{"compound": "O vacancy near the interface of SiO2-on-Si(001) (structure model 3)", "system": "0.9 Å into the Si from interface 1, total charge 0, reaction: Si-Si + H2 → Si-H + H-Si", "method": "RPBE + transition-state theory with a kT/h prefactor", "remark": "one path at one site in one model; not checked against measurements", "lg(k_f/s⁻¹), ZPE-corrected, at 125 °C": -6.4, "lg(k_f/s⁻¹), ZPE-corrected, at 400 °C": 1.7, "decadic logarithm of the ZPVE-corrected rate constant of the reverse reaction in s⁻¹ at 125 °C": -8.3, "decadic logarithm of the ZPVE-corrected rate constant of the reverse reaction in s⁻¹ at 400 °C": 0.6}
{"compound": "CH3 on (CH3)3CN/Mo(321) at a precoverage of 3.0 (CH3)3CN/nm²", "system": "1.67 nm² cell", "method": "rev-vdW-DF2", "remark": "this method missed its lab check on clean surfaces; the layer has a lower arrangement that the search missed; the search may have missed a lower arrangement of the layer", "adsorption energy (negative values indicate binding) [eV]": -2.70}
{"compound": "the reaction SiH4* → SiH3* + H* on Ru(10-15) precovered with 1.8 acac per nm²", "system": "1.69 nm² cell, acac: acetylacetonate", "method": "harmonic transition-state theory on rev-vdW-DF2", "remark": "this method missed its lab check on clean surfaces' barriers", "log10 k_b (s⁻¹ per site, unit coverages) at 300 °C": 10.9, "log10 γ (reaction probability per gas-phase collision with the surface, no blocking by the layer, 300 °C)": 0.0}
{"compound": "O vacancy in the near-interface region of crystalline monoclinic ZrO2(001) on amorphous SiO2", "system": "0.8 Å into the monoclinic ZrO2 from interface 2, at a site bonded to 2 Zr", "method": "DFT-r2SCAN", "remark": "one site in one model; shallow levels aren't counted", "stable charge state (E_F at VBM of monoclinic ZrO2) [e]": 2, "lowest-formation-energy charge state for E_F at the conduction band edge of m-ZrO2 [e]": 0.00}
{"compound": "zinc-blende InP", "space_group": "F-43m", "system": "Si on In's site next to interstitial H, charge 0, C3v symmetry, local vibrational mode: the 3rd highest of 7, 2-fold degenerate", "method": "DFT-r2SCAN", "kinetic energy distribution (KED) fraction for the Si atom in the defect": 0.59, "maximum kinetic energy distribution (KED) fraction among the 3 phosphorus atoms 2.31 Å from the defect's silicon": 0.13, "kinetic energy fraction of the mode localized on the 2nd largest contributor of the 3 P neighbors at 2.31 Å from the defect Si": 0.13, "fraction of the mode's kinetic energy on a P atom 2.31 Å from the defect's Si atom (3rd largest fraction among 3 such atoms)": 0.13}
{"compound": "zinc-blende GeSi", "space_group": "F-43m", "system": "gold atom occupying a germanium lattice site (Au_Ge), ordered model, charge +1, no free-carrier scattering", "method": "PBEsol (partly with r2SCAN force constants) + T-matrix and Boltzmann transport", "remark": "the same calculation in r2SCAN missed its lab check on dopants that give free carriers; rough, as it's largely extrapolated to long waves; rough, as its electronic state depends on the k-points; the real, disordered material conducts heat much less well; the force constants are rough", "lattice thermal conductivity κ_L (300 K, 1e21 defects/cm³) [W/m-K]": 5.51}
{"compound": "Cd-doped 4H-SiC (P6₃mc, 1.56% of C sites substituted, 7.6×10²⁰ cm⁻³)", "system": "periodic array of neutral dopants, site beside 4 Si (hexagonal), at the undoped r2SCAN lattice, site symmetry 3m, no spin-orbit coupling", "method": "LAK on r2SCAN geometries", "remark": "not checked against measurements", "doping-induced shift of the lowest level of the split valence band edge (majority spin) [eV]": -0.109, "weight of the valence band maximum (VBM) state in its lowest split level, majority spin [%]": 87, "change in energy with doping of the next-to-lowest level split from the top of the valence band, for majority spin [eV]": 1.818, "majority-spin spectral weight of the second-lowest level of the split valence band edge [%]": 8}
{"compound": "(-111) HfF4", "system": "reaction Hf* + 4 F* + 2 SiCl4(g) → Hf vacancy + HfF2Cl2(g) + 2 SiFCl3(g) at a top Hf atom (originally bonded to 6 F), 1.78 nm² cell", "method": "ωB97M-V//r2SCAN+rVV10", "remark": "r2SCAN+rVV10 missed its lab check on which materials etch", "ΔE_rxn per atom removed (overall reaction) [eV]": 2.27}
{"compound": "2H-MoSe2", "space_group": "P63/mmc", "system": "Be on Mo's site, in the growth that favours it most, with chemical potentials relative to the elements of -1.88 eV for Be and -2.27 eV for Mo", "method": "r2SCAN+rVV10 with HSE06 band edges", "remark": "a lower state may be missing; not checked against measurements", "charge-state -3 formation energy (E_F at the VB maximum) [eV]": 6.71}
{"compound": "the reaction Hf(N(CH3)2)4(NH2)* → Hf(N(CH3)2)4(NH)* + H* on Hf/N-terminated HfN(100)", "method": "rev-vdW-DF2", "N-H bond length in the transition state (breaking bond) [Å]": 1.46, "rigid-slab imaginary frequency at the first-order saddle point, given as a positive number [1/cm]": 1408, "net Bader charge on the adsorbate in the activated complex [e]": -1.52, "ZPE correction to the forward barrier [eV]": -0.20}
{"compound": "MgZnSe2", "space_group": "P-4m2", "system": "Bi on Zn's site, an ordered alloy", "method": "DD-RSH-CAM", "minimum Bi–Se interatomic distance in charge state +1 [Å]": 2.78, "Bi off-site displacement, q = +1 [Å]": 0.01, "minimum Bi–Se interatomic distance in charge state 0 [Å]": 2.78, "Bi off-site displacement, q = 0 [Å]": 0.72, "minimum Bi–Se interatomic distance in charge state -1 [Å]": 2.82, "Bi off-site displacement, q = -1 [Å]": 0.90}
{"compound": "low-cristobalite SiO2(101) (single-silanol coverage: 4.9 nm⁻²)", "system": "band of the Si-O stretch of OH bonded to Si (mixed with the motion of the slab's own bonds; 3 modes per cell) at the reacting site after the step O-HfCl3* + O → O-HfOCl2* + Cl (earlier: HfCl4 binds at O-H and loses Cl as HCl), 1.6 nm² cell", "method": "rev-vdW-DF2", "remark": "such values missed their lab check in r2SCAN+rVV10; the product may have lower forms", "intensity-weighted mean harmonic frequency [1/cm]": 958}